First-principles data

GaSbS4 (P2/m, no. 10) by AMSET without the carriers' screening of phonons (r2SCAN's bands fitted to HSE06's, with spin-orbit coupling) → mobility of electrons at 900 K by AMSET 16 cm²/(V s), peak power factor with electrons at 900 K by AMSET 9.1 μW/(cm K²), Seebeck coefficient with 10¹⁹ electrons per cm³ at 900 K by AMSET -385 μV/K, peak figure of merit with electrons at 900 K for an assumed lattice 0.58, mobility of electrons at 900 K by AMSET along the second-best axis 14 cm²/(V s), rate at which polar phonons scatter electrons in the pure crystal at 900 K 217.4 per ps
rhombohedral As2Te3 by AMSET without the carriers' screening of phonons (r2SCAN's bands fitted to HSE06's, with spin-orbit coupling) → mobility of electrons at 900 K by AMSET 114 cm²/(V s), Seebeck coefficient with 10¹⁹ electrons per cm³ at 900 K by AMSET -265 μV/K, mobility of electrons at 900 K by AMSET along the second-best axis 147 cm²/(V s), rate at which polar phonons scatter electrons in the pure crystal at 900 K 63.5 per ps, share of polar phonons in the pure crystal's scattering of electrons at 900 K 82 %, conductivity with 10¹⁹ electrons per cm³ at 900 K by AMSET 278 S/cm
Mg2ZnBN3 (P6_3/mmc, no. 194) by AMSET without the carriers' screening of phonons (r2SCAN's bands fitted to HSE06's, with spin-orbit coupling) → mobility of electrons at 900 K by AMSET 26 cm²/(V s), peak power factor with electrons at 900 K by AMSET 3.4 μW/(cm K²), Seebeck coefficient with 10¹⁹ electrons per cm³ at 900 K by AMSET -269 μV/K, peak figure of merit with electrons at 900 K for an assumed lattice 0.25, mobility of electrons at 900 K by AMSET along the second-best axis 31 cm²/(V s), rate at which polar phonons scatter electrons in the pure crystal at 900 K 211.7 per ps
InGa2Te3 (indium gallium telluride) (C2/m, no. 12) by AMSET without the carriers' screening of phonons (r2SCAN's bands fitted to HSE06's, with spin-orbit coupling) → mobility of electrons at 900 K by AMSET 24 cm²/(V s), peak power factor with electrons at 900 K by AMSET 17.0 μW/(cm K²), Seebeck coefficient with 10¹⁹ electrons per cm³ at 900 K by AMSET -416 μV/K, peak figure of merit with electrons at 900 K for an assumed lattice 0.89, mobility of electrons at 900 K by AMSET along the second-best axis 17 cm²/(V s), rate at which polar phonons scatter electrons in the pure crystal at 900 K 131.1 per ps
Cd3ZnS4 (P-43m) by AMSET without the carriers' screening of phonons (r2SCAN's bands fitted to HSE06's, with spin-orbit coupling) → mobility of electrons at 900 K by AMSET 49 cm²/(V s), peak power factor with electrons at 900 K by AMSET 4.1 μW/(cm K²), Seebeck coefficient with 10¹⁹ electrons per cm³ at 900 K by AMSET -228 μV/K, peak figure of merit with electrons at 900 K for an assumed lattice 0.29, mobility of electrons at 900 K by AMSET along the second-best axis 49 cm²/(V s), rate at which polar phonons scatter electrons in the pure crystal at 900 K 162.5 per ps
monoclinic Ga2S3 (Cc, no. 9) by AMSET without the carriers' screening of phonons (r2SCAN's bands fitted to HSE06's, with spin-orbit coupling) → mobility of electrons at 900 K by AMSET 20 cm²/(V s), peak power factor with electrons at 900 K by AMSET 3.2 μW/(cm K²), Seebeck coefficient with 10¹⁹ electrons per cm³ at 900 K by AMSET -281 μV/K, peak figure of merit with electrons at 900 K for an assumed lattice 0.24, mobility of electrons at 900 K by AMSET along the second-best axis 16 cm²/(V s), rate at which polar phonons scatter electrons in the pure crystal at 900 K 231.7 per ps
ordered inverse spinel MgIn2O4 (P4_122, no. 91), temperature: 900, bands: hse06, carriers: electrons, doping: 19 by AMSET without the carriers' screening of phonons (r2SCAN's bands fitted to HSE06's, with spin-orbit coupling) → mobility of electrons at 900 K by AMSET 20 cm²/(V s), mobility of electrons at 900 K by AMSET along the second-best axis 20 cm²/(V s), share of polar phonons in the pure crystal's scattering of electrons at 900 K 99 %, rate at which polar phonons scatter electrons in the pure crystal at 900 K 298.6 per ps, mobility with 10¹⁹ electrons per cm³ at 900 K by AMSET 18 cm²/(V s), conductivity with 10¹⁹ electrons per cm³ at 900 K by AMSET 28 S/cm
calcite-type GaBO3 by AMSET without the carriers' screening of phonons (r2SCAN's bands fitted to HSE06's, with spin-orbit coupling) → mobility of electrons at 900 K by AMSET 5 cm²/(V s), peak power factor with electrons at 900 K by AMSET 2.8 μW/(cm K²), Seebeck coefficient with 10¹⁹ electrons per cm³ at 900 K by AMSET -364 μV/K, peak figure of merit with electrons at 900 K for an assumed lattice 0.20, mobility of electrons at 900 K by AMSET along the second-best axis 7 cm²/(V s), rate at which polar phonons scatter electrons in the pure crystal at 900 K 512.9 per ps
Mg2In2Se5 (P-3m1) by AMSET without the carriers' screening of phonons (r2SCAN's bands fitted to HSE06's, with spin-orbit coupling) → mobility of electrons at 900 K by AMSET 46 cm²/(V s), peak power factor with electrons at 900 K by AMSET 2.9 μW/(cm K²), Seebeck coefficient with 10¹⁹ electrons per cm³ at 900 K by AMSET -207 μV/K, peak figure of merit with electrons at 900 K for an assumed lattice 0.22, mobility of electrons at 900 K by AMSET along the second-best axis 50 cm²/(V s), rate at which polar phonons scatter electrons in the pure crystal at 900 K 197.9 per ps
BaLu2O4 (Pnma) by AMSET without the carriers' screening of phonons (r2SCAN's bands fitted to HSE06's, with spin-orbit coupling) → mobility of electrons at 900 K by AMSET 5 cm²/(V s), peak power factor with electrons at 900 K by AMSET 2.8 μW/(cm K²), Seebeck coefficient with 10¹⁹ electrons per cm³ at 900 K by AMSET -366 μV/K, peak figure of merit with electrons at 900 K for an assumed lattice 0.20, mobility of electrons at 900 K by AMSET along the second-best axis 3 cm²/(V s), rate at which polar phonons scatter electrons in the pure crystal at 900 K 599.1 per ps
BiAsTe3 (P2_1/m, no. 11) by AMSET without the carriers' screening of phonons (r2SCAN's bands fitted to HSE06's, with spin-orbit coupling) → mobility of electrons at 900 K by AMSET 18 cm²/(V s), peak power factor with electrons at 900 K by AMSET 14.5 μW/(cm K²), Seebeck coefficient with 10¹⁹ electrons per cm³ at 900 K by AMSET -179 μV/K, peak figure of merit with electrons at 900 K for an assumed lattice 0.80, mobility of electrons at 900 K by AMSET along the second-best axis 23 cm²/(V s), rate at which polar phonons scatter electrons in the pure crystal at 900 K 157.4 per ps
InTeS (P2_1, no. 4), temperature: 900, bands: hse06, carriers: electrons, doping: 19 by AMSET without the carriers' screening of phonons (r2SCAN's bands fitted to HSE06's, with spin-orbit coupling) → mobility of electrons at 900 K by AMSET 7 cm²/(V s), mobility of electrons at 900 K by AMSET along the second-best axis 6 cm²/(V s), share of polar phonons in the pure crystal's scattering of electrons at 900 K 95 %, rate at which polar phonons scatter electrons in the pure crystal at 900 K 291.9 per ps, mobility with 10¹⁹ electrons per cm³ at 900 K by AMSET 6 cm²/(V s), conductivity with 10¹⁹ electrons per cm³ at 900 K by AMSET 10 S/cm
Pb2Bi2O2S3 (C2/m, no. 12) by AMSET without the carriers' screening of phonons (r2SCAN's bands fitted to HSE06's, with spin-orbit coupling) → mobility of electrons at 900 K by AMSET 11 cm²/(V s), peak power factor with electrons at 900 K by AMSET 9.9 μW/(cm K²), Seebeck coefficient with 10¹⁹ electrons per cm³ at 900 K by AMSET -405 μV/K, peak figure of merit with electrons at 900 K for an assumed lattice 0.57, mobility of electrons at 900 K by AMSET along the second-best axis 8 cm²/(V s), rate at which polar phonons scatter electrons in the pure crystal at 900 K 318.0 per ps
InSiS3 (P-31m, no. 162) by AMSET without the carriers' screening of phonons (r2SCAN's bands fitted to HSE06's, with spin-orbit coupling) → mobility of electrons at 900 K by AMSET 25 cm²/(V s), peak power factor with electrons at 900 K by AMSET 4.6 μW/(cm K²), Seebeck coefficient with 10¹⁹ electrons per cm³ at 900 K by AMSET -279 μV/K, peak figure of merit with electrons at 900 K for an assumed lattice 0.29, mobility of electrons at 900 K by AMSET along the second-best axis 27 cm²/(V s), rate at which polar phonons scatter electrons in the pure crystal at 900 K 219.6 per ps
Te2O5 (P21) by AMSET without the carriers' screening of phonons (r2SCAN's bands fitted to HSE06's, with spin-orbit coupling) → mobility of electrons at 900 K by AMSET 2 cm²/(V s), peak power factor with electrons at 900 K by AMSET 2.6 μW/(cm K²), Seebeck coefficient with 10¹⁹ electrons per cm³ at 900 K by AMSET -452 μV/K, peak figure of merit with electrons at 900 K for an assumed lattice 0.19, mobility of electrons at 900 K by AMSET along the second-best axis 1 cm²/(V s), rate at which polar phonons scatter electrons in the pure crystal at 900 K 776.2 per ps
orthorhombic ZnSnN2 (Pna2_1, no. 33) by AMSET without the carriers' screening of phonons (r2SCAN's bands fitted to HSE06's, with spin-orbit coupling) → mobility of electrons at 900 K by AMSET 152 cm²/(V s), peak power factor with electrons at 900 K by AMSET 6.1 μW/(cm K²), Seebeck coefficient with 10¹⁹ electrons per cm³ at 900 K by AMSET -182 μV/K, peak figure of merit with electrons at 900 K for an assumed lattice 0.41, mobility of electrons at 900 K by AMSET along the second-best axis 149 cm²/(V s), rate at which polar phonons scatter electrons in the pure crystal at 900 K 70.8 per ps
columbite MgNb2O6 by AMSET without the carriers' screening of phonons (r2SCAN's bands fitted to HSE06's, with spin-orbit coupling) → mobility of electrons at 900 K by AMSET 0.0 cm²/(V s), peak power factor with electrons at 900 K by AMSET 0.9 μW/(cm K²), Seebeck coefficient with 10¹⁹ electrons per cm³ at 900 K by AMSET -639 μV/K, peak figure of merit with electrons at 900 K for an assumed lattice 0.08, mobility of electrons at 900 K by AMSET along the second-best axis 0.0 cm²/(V s), rate at which polar phonons scatter electrons in the pure crystal at 900 K 974.6 per ps
rutile-type SiO2 by AMSET without the carriers' screening of phonons (r2SCAN's bands fitted to HSE06's, with spin-orbit coupling) → mobility of electrons at 900 K by AMSET 13 cm²/(V s), peak power factor with electrons at 900 K by AMSET 2.1 μW/(cm K²), Seebeck coefficient with 10¹⁹ electrons per cm³ at 900 K by AMSET -285 μV/K, peak figure of merit with electrons at 900 K for an assumed lattice 0.17, mobility of electrons at 900 K by AMSET along the second-best axis 12 cm²/(V s), rate at which polar phonons scatter electrons in the pure crystal at 900 K 261.0 per ps
monoclinic LaVO4, temperature: 900, bands: hse06, carriers: electrons, doping: 19 by AMSET without the carriers' screening of phonons (r2SCAN's bands fitted to HSE06's, with spin-orbit coupling) → mobility of electrons at 900 K by AMSET 0.0 cm²/(V s), mobility of electrons at 900 K by AMSET along the second-best axis 0.0 cm²/(V s), share of polar phonons in the pure crystal's scattering of electrons at 900 K 96 %, rate at which polar phonons scatter electrons in the pure crystal at 900 K 1640.3 per ps, mobility with 10¹⁹ electrons per cm³ at 900 K by AMSET 0.0 cm²/(V s), conductivity with 10¹⁹ electrons per cm³ at 900 K by AMSET 0.00 S/cm
CaCu2O4 (calcium copper oxide) (I4_1/a, no. 88) by AMSET without the carriers' screening of phonons (r2SCAN's bands fitted to HSE06's, with spin-orbit coupling) → mobility of electrons at 900 K by AMSET 3 cm²/(V s), peak power factor with electrons at 900 K by AMSET 7.6 μW/(cm K²), Seebeck coefficient with 10¹⁹ electrons per cm³ at 900 K by AMSET -520 μV/K, peak figure of merit with electrons at 900 K for an assumed lattice 0.56, mobility of electrons at 900 K by AMSET along the second-best axis 4 cm²/(V s), rate at which polar phonons scatter electrons in the pure crystal at 900 K 198.9 per ps
PbGeO3 (R-3, no. 148) by AMSET without the carriers' screening of phonons (r2SCAN's bands fitted to HSE06's, with spin-orbit coupling) → mobility of electrons at 900 K by AMSET 3 cm²/(V s), peak power factor with electrons at 900 K by AMSET 6.2 μW/(cm K²), Seebeck coefficient with 10¹⁹ electrons per cm³ at 900 K by AMSET -519 μV/K, peak figure of merit with electrons at 900 K for an assumed lattice 0.46, mobility of electrons at 900 K by AMSET along the second-best axis 3 cm²/(V s), rate at which polar phonons scatter electrons in the pure crystal at 900 K 548.4 per ps
La3CuSiSe7 (P6_3, no. 173) by AMSET without the carriers' screening of phonons (r2SCAN's bands fitted to HSE06's, with spin-orbit coupling) → mobility of electrons at 900 K by AMSET 5 cm²/(V s), peak power factor with electrons at 900 K by AMSET 4.5 μW/(cm K²), Seebeck coefficient with 10¹⁹ electrons per cm³ at 900 K by AMSET -432 μV/K, peak figure of merit with electrons at 900 K for an assumed lattice 0.34, mobility of electrons at 900 K by AMSET along the second-best axis 3 cm²/(V s), rate at which polar phonons scatter electrons in the pure crystal at 900 K 400.4 per ps
gamma-Ca2SiO4 (Pnma, no. 62) by AMSET without the carriers' screening of phonons (r2SCAN's bands fitted to HSE06's, with spin-orbit coupling) → mobility of electrons at 900 K by AMSET 4 cm²/(V s), peak power factor with electrons at 900 K by AMSET 1.7 μW/(cm K²), Seebeck coefficient with 10¹⁹ electrons per cm³ at 900 K by AMSET -343 μV/K, peak figure of merit with electrons at 900 K for an assumed lattice 0.13, mobility of electrons at 900 K by AMSET along the second-best axis 5 cm²/(V s), rate at which polar phonons scatter electrons in the pure crystal at 900 K 657.7 per ps
Cu2WO4 (copper tungsten oxide) (P-1, no. 2) by AMSET without the carriers' screening of phonons (r2SCAN's bands fitted to HSE06's, with spin-orbit coupling) → mobility of electrons at 900 K by AMSET 0.0 cm²/(V s), Seebeck coefficient with 10¹⁹ electrons per cm³ at 900 K by AMSET -584 μV/K, mobility of electrons at 900 K by AMSET along the second-best axis 0.0 cm²/(V s), rate at which polar phonons scatter electrons in the pure crystal at 900 K 702.5 per ps, share of polar phonons in the pure crystal's scattering of electrons at 900 K 90 %, conductivity with 10¹⁹ electrons per cm³ at 900 K by AMSET 0.00 S/cm